Calculated properties

With DFT-r2SCAN, we obtain for Ba3PdCd3 [Imm2] a crystallographic density Dx of 5.69 g/cm^3, a decomposition energy ΔEd (compound minus competing phases) of 17 meV/atom, a cohesive energy (E_coh) of 2.34 eV atom⁻¹ and a N(EF) of 0.71 per eV per atom.

Calculations on ScTe3 [Cmcm] with r2SCAN+rVV10 yield a crystallographic density Dx of 6.34 g/cm^3, a cohesive energy (E_coh) of 3.74 eV atom⁻¹ and a N(EF) of 0.234 per eV per atom.